First-principles data

r2SCAN+rVV10 predicts that a Cd(In) center in tetragonal Ba2InGa3Ge4 [P-4m2, tetragonal] (1-in-4 replacement) has a N(E) within ~0.4 eV of EF of 0.291 states/eV per atom.

PBEsol gives monoclinic Mo2Co3NiSi6 [Pm, monoclinic] a N(E) within ~0.4 eV of EF of 0.448 states/eV per atom and a ΔE_mix vs. R3m MoNi2Si3 and R3m MoCo2Si3 of 7.830 meV atom⁻¹.

PBEsol predicts that a Rh(Ge)^{0} center in cubic RhPtGe [F-43m, cubic] (24 atoms per supercell) has a N(E) within ~0.4 eV of EF of 0.564 states/eV per atom.

HLE17 gives a Va(Ba)^{0} center (8-fold site) in tetragonal Ba3CaMg2 [P4/mmm, tetragonal] (24 atoms per supercell) a N(E) within ~0.4 eV of EF of 1.390 states/eV per atom.

PBEsol gives a Va(Ru)^{0} center in tetragonal MgVRu2 [P4/mmm, tetragonal] (32 atoms per supercell) a N(E) within ~0.4 eV of EF of 0.736 states/eV per atom.

r²SCAN predicts that β1-trinickel silicide has a N(E) within ~0.4 eV of EF of 0.605 states/eV per atom.

r2SCAN+D3(BJ) gives a neutral O interstitial in SnPt3SSe7 [P3m1] (48-atom cell) a N(E) within ~0.4 eV of EF of 0.114 states/eV per atom.

rVV10 predicts that a neutral Se vacancy (site 4 of 7) in Zr2Sn3S3Se7 [P1] (30-atom cell) (remark: doubtful: it relaxed to a cell whose proportions differ from the given one's by over 8%) has a N(E) within ~0.4 eV of EF of 0.207 states/eV per atom.

r2SCAN+rVV10 predicts that trigonal Sr3Fe2CoO9 [P-3m1, trigonal] has a N(E) within ~0.4 eV of EF of 0.245 states/eV per atom, a spin polarisation near the Fermi level of -33.78 % and a largest on-site spin moment of 3.039 μB.

OFR2 predicts that face-centered cubic platinum has a N(E) within ~0.4 eV of EF of 1.532 states/eV per atom.

PBEsol gives YIr2Si2 [Cmme] a N(E) within ~0.4 eV of EF of 0.475 states/eV per atom.

r²SCAN predicts that Sr substituting for Ti (12-fold site) in Ti5Se4 [I4/m] (1 in 15) has a N(E) within ~0.4 eV of EF of 0.786 states/eV per atom.

HSE06 predicts that a Va(P)^{0} center (next to 1 Au, 1 P and 2 Pd) in rhombohedral Pd3AuP8 [R-3, rhombohedral] (24 atoms per supercell) has a N(E) within ~0.4 eV of EF of 0.239 states/eV per atom.

PBEsol gives orthorhombic Mg2LaPt2 [Fmmm, orthorhombic] a N(E) within ~0.4 eV of EF of 0.488 states/eV per atom, a G_Hill of 23.09 GPa, a VRH Young's modulus of 63.94 GPa, a Hill-averaged Poisson ratio of 0.384, a longitudinal wave velocity of the polycrystalline aggregate of 3.642 km s⁻¹ and a transverse elastic wave velocity in the polycrystal of 1.578 km s⁻¹.

HSE06 gives tetragonal Rh4Pt5 [I4/mmm, tetragonal] a N(E) within ~0.4 eV of EF of 1.197 states/eV per atom.

HSE06 gives a Mn(Co) center in monoclinic FeCoNi2B2 [Cm, monoclinic] (1-in-6 replacement) a N(E) within ~0.4 eV of EF of 0.229 states/eV per atom, a spin polarisation near the Fermi level of -1.02 %, a net spin magnetisation per cell of 32.41 μB and a largest on-site spin moment of 3.604 μB.

r2SCAN+rVV10 predicts that a neutral Cu vacancy in ScCoCuSn [F-43m] (32-atom cell) (remark: doubtful: the cells may differ in a second way, such as a distortion that only some of them made, so their differences needn't come from the stated change) has a N(E) within ~0.4 eV of EF of 0.501 states/eV per atom.

HSE06 gives antiperovskite Sc3InN [Pm-3m, cubic] a N(E) within ~0.4 eV of EF of 0.383 states/eV per atom.

WC predicts that Pt5Cu4 [P1] has a N(E) within ~0.4 eV of EF of 0.819 states/eV per atom.

PBEsol predicts that a Zn(Ni) center (site 2 of 5) in tetragonal VNi12Ga3 [P4/mmm, tetragonal] (8.33% Zn substitution) (remark: doubtful) has a N(E) within ~0.4 eV of EF of 0.634 states/eV per atom, a net spin magnetisation per cell of 0.000 μB and a largest on-site spin moment of 0.000 μB.

HSE06 gives Ta substituting for V in AlB2-type VB2 [P6/mmm] (1 in 8) a N(E) within ~0.4 eV of EF of 0.287 states/eV per atom.

HSE12s gives an Os(Fe) center (site 2 of 3) in rhombohedral FeGa [R-3m, rhombohedral] (1-in-13 replacement) (remark: doubtful: the run may have ended in a false, metastable or unconverged electronic or spin state) a N(E) within ~0.4 eV of EF of 0.274 states/eV per atom, a spin polarisation near the Fermi level of -30.04 %, a net spin magnetisation per cell of 32.24 μB and a largest on-site spin moment of 3.148 μB.

r2SCAN+SOC gives Ga substituting for Pt in Pt2Si [I4/mmm] (3.12% Ga) a N(E) within ~0.4 eV of EF of 0.305 states/eV per atom.

HSE06 predicts that a Ta(Ti) center (3-fold site) in rhombohedral Ti8SiC3 [R-3m, rhombohedral] (1-in-16 replacement) has a N(E) within ~0.4 eV of EF of 0.454 states/eV per atom.

TM predicts that a Va(S)^{0} center (next to 1 Pt and 2 Sn) in a sheet of TaSnPtS6 (27 atoms per supercell) has a N(E) within ~0.4 eV of EF of 0.254 states/eV per atom.

MS0 gives triclinic Ir3Pt2Pd [P-1, triclinic] a N(E) within ~0.4 eV of EF of 1.197 states/eV per atom.

HSE06 gives a Mn(V) center (site 3 of 3) in monoclinic pentavanadium octasulfide (V5S8) [C2/m, monoclinic] (1-in-10 replacement) (remark: doubtful: the cells may be in different spin or electronic states, so their differences needn't come from the stated change) a N(E) within ~0.4 eV of EF of 0.045 states/eV per atom.

LAK predicts that a Ru(Mg)^{0} center in cubic MgVRuCo [F-43m, cubic] (32 atoms per supercell) (remark: doubtful) has a N(E) within ~0.4 eV of EF of 0.403 states/eV per atom, a spin polarisation near the Fermi level of 40.13 %, a net spin magnetisation per cell of 5.828 μB and a largest on-site spin moment of 1.534 μB.

optB88-vdW predicts that a S(C) center in orthorhombic LuB2C [Pbam, orthorhombic] (1-in-8 replacement) has a N(E) within ~0.4 eV of EF of 0.196 states/eV per atom.

HSE06 gives Sb substituting for Ge in Co6SiGe2 [P-62m] (1 in 6) (remark: doubtful: the cell isn't fully relaxed) a N(E) within ~0.4 eV of EF of 0.226 states/eV per atom, a spin polarisation near the Fermi level of 38.06 %, a net spin magnetisation per cell of 27.5 μB and a largest on-site spin moment of 1.976 μB.

BEEF-vdW gives tetragonal MgIr2In [P4/mmm, tetragonal] a N(E) within ~0.4 eV of EF of 0.352 states/eV per atom.

rVV10 gives a Sc(Hf) center (10-fold site) in tetragonal Hf3Te2 [I4/mmm, tetragonal] (1-in-15 replacement) a N(E) within ~0.4 eV of EF of 0.688 states/eV per atom.